Calculated properties

crystal; system; functional; A_iso(¹³C) [MHz]; axial component b of the carbon-13 hyperfine tensor (A∥ = a + 2b) [MHz]; atomic spin population (Voronoi partitioning) [electrons]; net s-electron spin within the atom's projector augmented-wave sphere [electrons]; Np↑ − Np↓ in the atom's PAW sphere [electrons]
4H-SiC; magnesium–phosphorus complex (Mg_Si–P_Si), 4H polytype, charge +1, spin 1, on the quasi-cubic site of Si and the quasi-cubic site of Si, about C1 symmetry, nucleus: C with 3 Si at 1.85 to 1.87 Å and 1 Mg at 2.15 Å, with the most spin; HSE06 hybrid DFT; 21.7; 24.7; 0.524; 0.016; 0.282